Relaxed structures from a DFT study of C on As's site at the As core of the 90° Shockley partial in AlAs (F-43m)

They can include metastable forms and reference structures, such as a clean host or a free molecule. Learned potentials proposed many of the starting structures, and made any amorphous part.

The defect in the dipole's cell (Al288As287C, charge -2, net moment 1 μB), relaxed in r2SCAN:
576
Lattice="19.6482 -19.728 0.0167 22.0094 19.728 -0.0284 0 0 16.0645" pbc="T T T"
Al 18.001 -12.739 0.008
As 10.99 -10.268 0.018
As 17.979 -10.272 0.008
As 24.905 -10.245 0.003
Al 20.304 -9.448 0.009
As 20.348 -6.985 0.012
As 27.244 -6.993 0.009
Al 22.672 -6.156 0.013
Al 29.558 -6.198 0.006
Al 8.609 -6.125 0.016
Al 15.721 -6.146 0.003
As 8.515 -3.668 0.017
As 15.857 -3.688 0.001
As 22.814 -3.693 0.014
Al 3.802 -2.864 0.006
Al 18.222 -2.865 0.011
Al 25.148 -2.866 0.012
As 18.586 -0.422 0.006
Al 1.091 0.414 0.006
Al 7.929 0.407 0.038
Al 20.911 0.422 0.003
As 21.198 2.876 0.007
Al 23.532 3.71 0.009
Al 16.684 3.769 0.007
As 30.651 6.116 0.028
As 16.749 6.211 0.01
As 23.637 6.171 0.007
Al 19.047 7.009 0.005
Al 25.969 6.983 0.012
Al 32.989 6.966 -0.003
As 12.152 9.441 -0.006
As 19.062 9.459 0.005
As 25.999 9.45 0.002
Al 14.438 10.281 -0.008
Al 21.361 10.286 -0.002
Al 28.327 10.275 0.009
As 14.389 12.725 -0.012
As 21.316 12.744 -0.013
As 28.298 12.743 -0.008
Al 16.689 13.496 -0.009
Al 23.621 13.568 -0.015
As 3.432 -0.415 0.067
Al 30.64 3.628 0.079
Al 13.973 0.621 0.258
As 32.498 -0.731 0.58
Al 11.648 0.613 1.364
As 34.758 -0.649 1.714
As 12.26 -3.575 1.861
As 10.967 2.94 1.923
As 16.969 -16.85 2.001
Al 19.281 -16.019 2.011
As 19.173 -13.558 2.013
As 26.065 -13.521 1.993
Al 14.475 -12.769 2.013
Al 21.486 -12.733 2.014
As 14.478 -10.282 2.011
As 21.459 -10.273 2.013
As 28.337 -10.27 2.003
Al 30.649 -9.499 2.016
Al 9.829 -9.404 2.032
Al 16.814 -9.448 2.017
Al 23.769 -9.438 2.015
As 30.642 -7.073 2.021
As 16.862 -6.977 2.024
As 23.808 -6.981 2.016
As 9.841 -6.908 2.022
Al 19.203 -6.156 2.022
Al 26.124 -6.165 2.013
Al 12.193 -6.06 1.954
As 5.023 -3.671 2.022
As 19.346 -3.693 2.029
As 26.269 -3.708 2.004
Al 35.136 -3.084 1.978
Al 21.694 -2.858 2.021
Al 28.608 -2.92 2.003
Al 14.707 -2.814 1.991
As 28.884 -0.46 1.984
As 22.041 -0.408 2.006
Al 17.546 0.414 2.042
Al 24.408 0.418 1.973
Al 39.3 0.42 1.95
As 4.225 2.871 1.997
As 17.766 2.876 2.014
As 24.702 2.874 2.006
Al 34.189 3.562 1.99
Al 20.072 3.707 2.018
Al 27.077 3.661 2.02
Al 6.488 3.759 1.964
Al 13.233 3.806 1.974
As 27.145 6.14 2.013
As 34.152 6.07 1.99
As 13.292 6.242 2.007
As 20.176 6.167 2.014
Al 8.714 7.021 1.962
Al 15.594 7.02 2.009
Al 22.488 6.999 2.015
Al 29.491 6.951 2.047
As 29.516 9.442 2.018
As 15.591 9.467 2.008
As 22.519 9.462 2.008
Al 17.895 10.262 2.01
Al 24.837 10.288 2.008
As 17.854 12.71 2.004
As 24.805 12.754 1.997
Al 20.138 13.552 1.992
Al 27.127 13.592 2.001
As 19.994 16.009 1.952
Al 22.288 16.845 1.966
As 21.976 19.303 1.974
Al 32.954 -6.319 2.082
As 32.882 -3.909 2.082
Al 7.351 -2.791 2.058
As 15.27 -0.418 2.069
Al 4.638 0.424 2.051
As 31.779 2.752 2.101
As 7.02 -0.341 2.178
Al 31.192 0.336 2.338
As 11.792 -0.386 3.679
Al 11.2 -2.758 3.93
As 38.106 -0.428 3.904
Al 35.709 0.386 3.853
As 20.438 -16.852 4.017
Al 22.739 -16.022 4.025
As 15.674 -13.575 4.017
As 22.63 -13.564 4.022
Al 18 -12.744 4.02
Al 24.93 -12.734 4.017
As 10.993 -10.286 4.03
As 17.983 -10.279 4.02
As 24.892 -10.282 4.021
Al 20.307 -9.452 4.021
Al 27.196 -9.475 4.015
Al 13.316 -9.407 4.012
As 20.356 -6.99 4.023
As 27.201 -7.036 4.026
As 13.339 -6.913 3.994
Al 29.514 -6.287 4.03
Al 22.678 -6.154 4.023
Al 15.701 -6.122 4.029
Al 8.681 -6.01 4.033
As 29.533 -3.868 4.04
As 36.263 -3.778 4.031
As 15.809 -3.654 4.041
As 22.828 -3.697 4.018
As 8.709 -3.492 4.038
Al 3.775 -2.875 4.017
Al 25.163 -2.871 4.018
Al 18.197 -2.849 4.033
As 3.435 -0.421 4.012
As 25.46 -0.42 4.005
Al 1.112 0.419 3.989
Al 14.089 0.397 4.042
Al 20.924 0.42 4.038
Al 27.812 0.362 4.035
As 28.225 2.822 4.045
As 35.438 2.839 3.988
As 14.321 2.871 3.968
As 21.212 2.876 4.022
As 7.562 3.015 3.998
Al 16.618 3.701 4.009
Al 23.547 3.703 4.018
Al 37.777 3.684 3.975
Al 9.863 3.79 3.953
As 9.856 6.234 3.964
As 16.712 6.163 4.016
As 23.65 6.172 4.017
Al 32.99 6.943 4.008
Al 12.153 7.026 4.011
Al 19.02 6.977 4.018
Al 25.983 6.993 4.018
As 19.045 9.433 4.015
As 12.146 9.459 4.02
As 26.021 9.47 4.012
Al 14.459 10.222 4.044
Al 21.346 10.272 4.013
Al 28.354 10.313 4.019
As 21.304 12.733 4.001
As 28.357 12.804 4.005
Al 16.71 13.498 4.024
Al 23.609 13.559 4
As 23.476 16.017 3.979
Al 18.856 16.845 3.969
Al 31.796 -3.049 4.132
As 18.578 -0.405 4.088
Al 30.634 3.576 4.121
As 30.656 6.078 4.067
As 14.438 12.649 4.083
Al 8.042 0.615 4.273
As 31.502 -0.663 4.522
Al 10.363 0.606 5.385
As 34.878 -0.484 5.943
Al 39.287 0.412 5.924
As 10.977 2.939 5.939
As 16.949 -16.857 6.016
Al 19.269 -16.029 6.025
As 19.164 -13.567 6.03
As 26.062 -13.521 6.04
Al 14.505 -12.735 6.026
Al 21.479 -12.742 6.031
As 14.491 -10.259 6.016
As 21.449 -10.28 6.032
As 28.34 -10.27 6.024
Al 30.65 -9.487 6.047
Al 9.829 -9.414 6.037
Al 16.826 -9.442 6.027
Al 23.758 -9.447 6.027
As 16.873 -6.978 6.023
As 23.791 -6.993 6.035
As 9.84 -6.916 6.036
Al 19.212 -6.158 6.029
Al 26.106 -6.185 6.037
Al 12.188 -6.064 6.021
As 4.993 -3.702 6.019
As 19.359 -3.7 6.027
As 26.21 -3.739 6.044
As 12.248 -3.574 6.024
Al 35.12 -2.952 6.034
Al 21.708 -2.867 6.03
Al 28.513 -2.912 6.035
Al 7.31 -2.81 6.027
As 28.97 -0.53 5.967
As 22.041 -0.419 6.036
Al 24.37 0.421 6.022
As 4.214 2.876 6.022
As 17.739 2.878 6.026
As 24.688 2.878 6.031
Al 13.265 3.733 5.985
Al 20.06 3.695 6.023
Al 27.05 3.687 6.032
Al 34.256 3.664 6.038
Al 6.487 3.758 6.031
As 34.192 6.139 6.018
As 13.287 6.184 6.006
As 20.168 6.159 6.026
As 27.135 6.158 6.032
Al 8.716 7.015 5.984
Al 15.589 6.983 6.034
Al 22.483 6.989 6.022
As 29.513 9.446 6.03
As 22.511 9.453 6.02
Al 17.901 10.241 6.027
Al 24.83 10.276 6.018
As 17.869 12.688 6.022
As 24.792 12.74 6.008
Al 20.147 13.554 6.01
Al 27.113 13.57 6.006
As 20.022 16.016 5.987
Al 22.309 16.854 5.992
As 21.997 19.315 5.967
As 30.641 -7.054 6.057
Al 32.943 -6.281 6.107
Al 14.665 -2.791 6.066
As 6.743 -0.41 6.102
Al 4.468 0.413 6.059
Al 17.375 0.427 6.079
Al 29.483 6.956 6.055
As 15.601 9.426 6.054
As 32.898 -3.85 6.165
As 14.989 -0.344 6.19
As 31.934 2.784 6.151
Al 32.613 0.389 6.379
As 10.219 -0.403 7.685
Al 10.834 -2.784 7.937
Al 27.848 0.379 7.935
Al 35.984 0.392 7.903
As 20.428 -16.855 8.036
Al 22.728 -16.023 8.042
As 15.678 -13.561 8.038
As 22.632 -13.561 8.04
Al 18.004 -12.735 8.041
Al 24.922 -12.696 8.034
As 17.98 -10.27 8.04
As 24.9 -10.248 8.037
Al 13.321 -9.435 8.029
Al 20.305 -9.448 8.041
Al 27.213 -9.447 8.033
As 13.367 -6.958 8.008
As 20.346 -6.986 8.044
As 27.236 -6.998 8.045
Al 22.67 -6.157 8.044
Al 8.608 -6.127 8.046
Al 15.719 -6.148 8.033
As 36.269 -3.804 8.025
As 8.513 -3.669 8.047
As 15.856 -3.691 8.03
Al 3.797 -2.865 8.041
Al 18.22 -2.867 8.036
As 18.58 -0.423 8.031
As 25.474 -0.416 8.029
As 38.284 -0.439 7.979
Al 1.092 0.414 8.04
Al 20.903 0.422 8.024
As 28.218 2.835 8.034
As 35.47 2.826 8.036
As 7.627 2.88 8.011
As 21.197 2.875 8.035
As 14.402 3.02 8.021
Al 23.532 3.706 8.034
Al 37.789 3.701 8.012
Al 9.882 3.772 7.954
Al 16.684 3.771 8.04
As 9.853 6.215 7.986
As 23.635 6.169 8.034
Al 32.982 6.949 8.03
Al 12.159 6.994 8.015
Al 19.047 7.007 8.038
Al 25.968 6.983 8.038
As 12.152 9.43 8.026
As 19.06 9.457 8.041
As 25.998 9.45 8.03
Al 21.359 10.286 8.03
Al 28.327 10.272 8.036
As 21.314 12.746 8.023
As 28.297 12.741 8.021
Al 16.713 13.481 8.027
Al 23.62 13.568 8.018
As 23.492 16.028 8.009
Al 18.869 16.821 8.011
As 10.987 -10.28 8.05
Al 29.55 -6.21 8.069
As 29.61 -3.755 8.065
As 22.812 -3.698 8.051
Al 25.145 -2.865 8.051
As 3.431 -0.416 8.101
Al 7.926 0.404 8.07
Al 30.622 3.574 8.122
As 30.65 6.077 8.064
As 16.746 6.215 8.051
Al 14.452 10.235 8.066
As 14.421 12.675 8.109
Al 31.923 -3.038 8.28
Al 13.975 0.621 8.288
As 32.465 -0.624 8.715
Al 11.649 0.612 9.395
As 34.763 -0.641 9.756
As 12.259 -3.576 9.891
As 16.975 -16.847 10.039
Al 19.286 -16.017 10.046
As 19.174 -13.557 10.046
As 26.067 -13.521 10.025
Al 14.471 -12.772 10.048
Al 21.486 -12.734 10.047
As 14.474 -10.285 10.044
As 21.457 -10.274 10.047
As 28.341 -10.27 10.035
Al 16.811 -9.451 10.049
Al 30.657 -9.503 10.049
Al 23.767 -9.441 10.05
Al 12.192 -6.062 9.984
Al 21.676 -2.862 10.05
Al 14.706 -2.815 10.021
As 28.831 -0.475 9.997
Al 24.327 0.429 10.018
Al 39.324 0.425 10.004
As 4.226 2.871 10.029
As 10.968 2.939 9.957
As 17.766 2.874 10.045
As 24.684 2.88 10.045
Al 20.072 3.705 10.049
Al 27.057 3.676 10.047
Al 6.489 3.759 9.995
Al 13.234 3.806 10.008
As 34.145 6.066 10.031
As 13.293 6.241 10.044
As 20.177 6.165 10.046
As 27.136 6.15 10.048
Al 8.717 7.021 9.994
Al 22.487 6.998 10.044
As 29.514 9.441 10.045
As 22.519 9.462 10.039
Al 24.836 10.289 10.038
As 17.858 12.709 10.05
As 24.806 12.755 10.029
Al 20.142 13.55 10.035
Al 27.127 13.592 10.031
As 20.001 16.007 10.038
Al 22.294 16.844 10.021
As 21.992 19.302 10.017
Al 9.827 -9.406 10.06
As 30.652 -7.078 10.064
As 16.856 -6.98 10.055
As 23.801 -6.986 10.05
As 9.841 -6.909 10.051
Al 19.197 -6.159 10.052
Al 26.117 -6.174 10.053
As 5.024 -3.671 10.054
As 19.332 -3.696 10.059
As 26.249 -3.717 10.063
Al 35.126 -3.079 10.058
Al 28.581 -2.938 10.102
Al 7.351 -2.791 10.089
As 15.269 -0.419 10.1
As 21.985 -0.409 10.052
Al 4.64 0.424 10.084
Al 17.545 0.412 10.072
Al 34.183 3.558 10.05
Al 29.487 6.948 10.069
Al 15.595 7.019 10.06
As 15.594 9.467 10.088
Al 17.898 10.261 10.051
Al 32.948 -6.275 10.174
As 7.021 -0.341 10.211
As 31.76 2.731 10.182
As 32.864 -3.85 10.367
Al 31.089 0.328 10.511
As 11.793 -0.386 11.711
As 38.103 -0.429 11.938
Al 35.706 0.368 11.901
As 15.673 -13.576 12.05
Al 13.315 -9.405 12.044
As 13.338 -6.912 12.026
Al 25.125 -2.878 12.05
Al 11.201 -2.758 11.961
As 3.444 -0.42 12.049
As 25.403 -0.42 12.037
Al 1.123 0.42 12.029
Al 27.722 0.394 11.968
As 35.447 2.827 12.033
As 14.322 2.869 12.002
As 7.565 3.019 12.03
Al 16.621 3.695 12.045
Al 37.781 3.684 12.011
Al 9.866 3.796 11.986
As 9.86 6.242 11.997
Al 12.157 7.037 12.047
Al 32.987 6.952 12.043
As 26.021 9.476 12.045
Al 21.35 10.269 12.047
Al 28.354 10.316 12.047
As 21.31 12.728 12.039
As 28.359 12.806 12.035
Al 23.613 13.556 12.035
As 23.489 16.015 12.022
Al 18.805 16.84 12.039
As 20.444 -16.852 12.052
Al 22.744 -16.022 12.058
As 22.633 -13.565 12.055
Al 18 -12.745 12.052
Al 24.932 -12.735 12.05
As 10.99 -10.279 12.062
As 17.98 -10.28 12.053
As 24.894 -10.285 12.054
Al 20.304 -9.454 12.054
Al 27.2 -9.482 12.05
As 20.348 -6.993 12.055
As 27.198 -7.048 12.059
Al 29.517 -6.321 12.085
Al 22.668 -6.159 12.054
Al 15.699 -6.123 12.062
Al 8.682 -6.009 12.063
As 29.609 -3.913 12.09
As 36.198 -3.767 12.133
As 15.804 -3.655 12.074
As 22.799 -3.701 12.053
As 8.711 -3.491 12.069
Al 3.784 -2.874 12.053
Al 18.19 -2.851 12.066
As 18.562 -0.407 12.129
Al 14.09 0.396 12.075
Al 20.901 0.424 12.087
As 28.209 2.832 12.076
As 21.205 2.878 12.058
Al 23.536 3.713 12.052
As 30.646 6.102 12.101
As 16.718 6.154 12.056
As 23.646 6.179 12.051
Al 19.023 6.976 12.053
Al 25.978 7.001 12.051
As 19.05 9.431 12.052
As 12.152 9.47 12.057
Al 14.446 10.286 12.106
Al 16.689 13.515 12.055
Al 30.62 3.612 12.163
As 14.403 12.724 12.19
Al 8.044 0.619 12.305
Al 31.889 -3.211 12.634
As 31.22 -0.72 12.857
Al 10.365 0.608 13.417
As 28.902 -0.643 13.842
As 34.768 -0.575 13.908
As 16.957 -16.859 14.046
As 14.493 -10.254 14.049
Al 28.493 -3.07 14.049
Al 39.286 0.409 13.954
As 10.978 2.942 13.972
Al 13.265 3.736 14.018
As 13.288 6.188 14.039
As 34.197 6.156 14.049
Al 8.73 7.04 14.017
As 24.797 12.739 14.042
Al 20.139 13.549 14.042
Al 27.117 13.57 14.039
As 20.023 16.01 14.018
Al 22.308 16.854 14.024
As 21.997 19.314 13.999
Al 19.274 -16.029 14.057
As 19.164 -13.567 14.062
As 26.076 -13.508 14.072
Al 14.51 -12.728 14.058
Al 21.479 -12.743 14.063
As 21.446 -10.283 14.064
As 28.372 -10.239 14.056
Al 23.755 -9.454 14.059
Al 9.829 -9.406 14.07
Al 16.827 -9.44 14.06
Al 30.686 -9.427 14.081
As 16.873 -6.976 14.056
As 23.779 -7.002 14.065
As 30.727 -6.987 14.089
As 9.84 -6.911 14.068
Al 19.21 -6.158 14.063
Al 26.094 -6.211 14.067
Al 12.189 -6.061 14.055
Al 32.941 -5.859 14.144
As 26.17 -3.763 14.065
As 5.003 -3.701 14.053
As 19.35 -3.7 14.062
As 12.249 -3.572 14.057
Al 34.738 -3.121 14.065
Al 21.695 -2.864 14.067
Al 7.317 -2.808 14.061
Al 14.665 -2.792 14.101
As 6.748 -0.408 14.136
As 22.039 -0.416 14.076
Al 4.476 0.418 14.094
Al 17.371 0.424 14.121
Al 24.364 0.435 14.063
As 4.222 2.882 14.056
As 17.74 2.872 14.061
As 24.68 2.888 14.065
Al 20.059 3.697 14.061
Al 27.038 3.696 14.063
Al 34.269 3.685 14.066
Al 6.494 3.768 14.064
As 20.17 6.159 14.061
As 27.132 6.165 14.064
Al 15.589 6.988 14.063
Al 22.483 6.991 14.059
Al 29.476 6.978 14.088
As 15.604 9.431 14.079
As 22.515 9.453 14.055
As 29.51 9.462 14.062
Al 17.901 10.252 14.058
Al 24.833 10.276 14.053
As 17.861 12.696 14.052
C 32.918 -3.862 14.19
As 14.986 -0.344 14.226
As 31.938 2.84 14.178
Al 32.605 0.46 14.465
As 10.221 -0.402 15.716
Al 32.117 -3.211 15.893
Al 35.919 0.335 15.868
As 13.369 -6.953 16.041
As 36.2 -3.796 15.977
Al 10.835 -2.783 15.971
As 25.57 -0.417 16.009
As 38.245 -0.441 15.985
Al 27.968 0.395 15.982
As 28.247 2.849 16.044
As 35.468 2.795 16.044
As 7.629 2.883 16.044
Al 37.783 3.688 16.035
Al 9.883 3.778 15.986
As 9.855 6.221 16.019
Al 12.16 7.004 16.046
As 23.5 16.027 16.034
Al 18.812 16.82 15.996
As 20.431 -16.854 16.068
Al 22.73 -16.021 16.074
As 15.676 -13.57 16.068
As 22.634 -13.559 16.072
Al 24.925 -12.693 16.065
Al 13.325 -9.429 16.063
Al 27.219 -9.441 16.061
As 29.703 -3.744 16.052
As 14.402 3.02 16.053
